DFT results

compound	space group	method	mean Fermi velocity [10⁵ m/s]
ZnAl	Fd$\bar{3}$m, no. 227	rev-vdW-DF2	13.57